TiAsS (Immm) / r²SCAN / sulfur 3p occupation number per atom 4.6 / DOS-weighted average of E − E$_{F}$ over occupied S 3p states -3.53 eV
antiperovskite Ba$_{3}$SnO (Pm$\bar{3}$m) / r2SCAN+rVV10 / oxygen 2p occupation number per atom 5.3 / DOS-weighted average of E − E$_{F}$ over occupied O 2p states -3.85 eV
FrKTe$_{4}$ (P4/mmm) / r2SCAN+rVV10 / potassium 3p occupation number per atom 6.0 / DOS-weighted average of E − E$_{F}$ over occupied K 3p states -14.45 eV / tellurium 5s occupation number per atom 1.9 / DOS-weighted average of E − E$_{F}$ over occupied Te 5s states -11.02 eV / tellurium 5p occupation number per atom 4.4 / DOS-weighted average of E − E$_{F}$ over occupied Te 5p states -2.54 eV
Cs$_{2}$Cu$_{3}$TiF$_{12}$ (P2$_{1}$/c) / r2SCAN+U / cesium 5p occupation number per atom 6.0 / VBM-referenced center of mass of the occupied Cs 5p partial DOS -5.45 eV / copper 3d occupation number per atom 9.1 / VBM-referenced center of mass of the occupied Cu 3d partial DOS -2.41 eV / titanium 3d occupation number per atom 1.7 / VBM-referenced center of mass of the occupied Ti 3d partial DOS -4.10 eV
SrAcCrO$_{4}$ (I4mm) / r2SCAN+U / oxygen 2p occupation number per atom 5.0 / VBM-referenced center of mass of the occupied O 2p partial DOS -2.85 eV
Rb2NaInP2 (Ibam) / r2SCAN+rVV10 / rubidium 4p occupation number per atom 6.0 / VBM-referenced center of mass of the occupied Rb 4p partial DOS -11.88 eV / indium 5s occupation number per atom 1.0 / VBM-referenced center of mass of the occupied In 5s partial DOS -5.54 eV / indium 5p occupation number per atom 1.8 / phosphorus 3p occupation number per atom 4.4
TaIr$_{5}$Ga$_{4}$ (P4/mmm) / r²SCAN / gallium 4p occupation number per atom 2.2 / DOS-weighted average of E − E$_{F}$ over occupied Ga 4p states -5.46 eV
La$_{2}$FeCuC (P4/mmm) / r²SCAN / copper 3d occupation number per atom 9.7 / DOS-weighted average of E − E$_{F}$ over occupied Cu 3d states -2.85 eV / carbon 2p occupation number per atom 3.4 / DOS-weighted average of E − E$_{F}$ over occupied C 2p states -2.68 eV
C6H7BrO4 (P21) / r2SCAN+rVV10 / bromine 4p occupation number per atom 5.1 / VBM-referenced center of mass of the occupied Br 4p partial DOS -1.03 eV
GaPO$_{3}$S (P1) / r²SCAN / oxygen 2p occupation number per atom 4.9 / VBM-referenced center of mass of the occupied O 2p partial DOS -3.66 eV / sulfur 3p occupation number per atom 4.5 / VBM-referenced center of mass of the occupied S 3p partial DOS -1.53 eV
Y$_{3}$Rh$_{2}$Au (P4/mmm) / r²SCAN / yttrium 4d occupation number per atom 2.0 / DOS-weighted average of E − E$_{F}$ over occupied Y 4d states -2.52 eV / rhodium 4d occupation number per atom 8.4 / DOS-weighted average of E − E$_{F}$ over occupied Rh 4d states -2.49 eV / gold 5d occupation number per atom 9.6 / DOS-weighted average of E − E$_{F}$ over occupied Au 5d states -5.06 eV
ZrRhGa (Pnma) / r²SCAN / zirconium 4d occupation number per atom 2.9 / DOS-weighted average of E − E$_{F}$ over occupied Zr 4d states -2.25 eV / rhodium 4d occupation number per atom 8.3 / DOS-weighted average of E − E$_{F}$ over occupied Rh 4d states -2.89 eV / gallium 4s occupation number per atom 1.1 / DOS-weighted average of E − E$_{F}$ over occupied Ga 4s states -7.11 eV
CsSrBiBr$_{6}$ (P312) / r2SCAN+rVV10 / cesium 5p occupation number per atom 6.0 / VBM-referenced center of mass of the occupied Cs 5p partial DOS -6.46 eV / bismuth 6s occupation number per atom 2.0 / VBM-referenced center of mass of the occupied Bi 6s partial DOS -9.07 eV / bismuth 6p occupation number per atom 2.0 / bromine 4p occupation number per atom 5.6
C11H14Cl3NO3 (P21) / r2SCAN+rVV10 / nitrogen 2p occupation number per atom 4.0 / VBM-referenced center of mass of the occupied N 2p partial DOS -6.60 eV / chlorine 3p occupation number per atom 5.0 / VBM-referenced center of mass of the occupied Cl 3p partial DOS -2.53 eV
Ca$_{2}$P (Fm$\bar{3}$m) / r2SCAN+rVV10 / phosphorus 3p occupation number per atom 4.9 / DOS-weighted average of E − E$_{F}$ over occupied P 3p states -3.31 eV
Rb$_{2}$MnF$_{6}$ (P6$_{3}$mc) / r2SCAN+U / rubidium 4p occupation number per atom 6.0 / VBM-referenced center of mass of the occupied Rb 4p partial DOS -6.54 eV / manganese 3d occupation number per atom 4.6 / VBM-referenced center of mass of the occupied Mn 3d partial DOS -3.01 eV / fluorine 2p occupation number per atom 5.6 / VBM-referenced center of mass of the occupied F 2p partial DOS -1.51 eV
Ba$_{3}$SrIn (Pmma) / r²SCAN / barium 5p occupation number per atom 6.0 / DOS-weighted average of E − E$_{F}$ over occupied Ba 5p states -14.54 eV / indium 5s occupation number per atom 1.8 / DOS-weighted average of E − E$_{F}$ over occupied In 5s states -4.94 eV / indium 5p occupation number per atom 3.2 / DOS-weighted average of E − E$_{F}$ over occupied In 5p states -0.84 eV
SrYMg$_{4}$ (F$\bar{4}$3m) / r²SCAN / yttrium 4d occupation number per atom 2.4 / DOS-weighted average of E − E$_{F}$ over occupied Y 4d states -0.97 eV
C$_{13}$H$_{13}$F$_{3}$N$_{2}$O$_{4}$S (P$\bar{1}$) / r2SCAN+rVV10 / nitrogen 2p occupation number per atom 2.9 / VBM-referenced center of mass of the occupied N 2p partial DOS -5.66 eV / sulfur 3p occupation number per atom 1.4 / VBM-referenced center of mass of the occupied S 3p partial DOS -5.82 eV / fluorine 2p occupation number per atom 5.1 / VBM-referenced center of mass of the occupied F 2p partial DOS -5.79 eV
Na4NpO4(OH)3·2H2O (P-1) / r²SCAN / neptunium 6d occupation number per atom 1.8 / VBM-referenced center of mass of the occupied Np 6d partial DOS -3.07 eV / neptunium 5f occupation number per atom 3.6 / VBM-referenced center of mass of the occupied Np 5f partial DOS -1.68 eV / oxygen 2p occupation number per atom 4.8 / VBM-referenced center of mass of the occupied O 2p partial DOS -2.13 eV
Sr2Cu3Ga4Ge (P-4m2) / r²SCAN / copper 3d occupation number per atom 9.7 / DOS-weighted average of E − E$_{F}$ over occupied Cu 3d states -3.21 eV / gallium 4s occupation number per atom 1.4 / DOS-weighted average of E − E$_{F}$ over occupied Ga 4s states -6.17 eV / gallium 4p occupation number per atom 2.5 / DOS-weighted average of E − E$_{F}$ over occupied Ga 4p states -2.67 eV
ordered Rb$_{0.5}$K$_{0.5}$AsS$_{2}$ (C2) / r2SCAN+rVV10 / rubidium 4p occupation number per atom 6.0 / VBM-referenced center of mass of the occupied Rb 4p partial DOS -10.15 eV / potassium 3p occupation number per atom 6.0 / VBM-referenced center of mass of the occupied K 3p partial DOS -13.21 eV / arsenic 4s occupation number per atom 1.8 / VBM-referenced center of mass of the occupied As 4s partial DOS -10.03 eV
CoNi$_{5}$Pd$_{2}$ (Immm) / r²SCAN / cobalt 3d occupation number per atom 7.7 / DOS-weighted average of E − E$_{F}$ over occupied Co 3d states -3.16 eV / nickel 3d occupation number per atom 8.8 / DOS-weighted average of E − E$_{F}$ over occupied Ni 3d states -2.20 eV / palladium 4d occupation number per atom 9.3 / DOS-weighted average of E − E$_{F}$ over occupied Pd 4d states -3.09 eV
PtAg6Au8 (R-3) / r²SCAN / platinum 5d occupation number per atom 9.3 / DOS-weighted average of E − E$_{F}$ over occupied Pt 5d states -2.45 eV / silver 4d occupation number per atom 9.9 / DOS-weighted average of E − E$_{F}$ over occupied Ag 4d states -4.48 eV / gold 5d occupation number per atom 9.8 / DOS-weighted average of E − E$_{F}$ over occupied Au 5d states -4.23 eV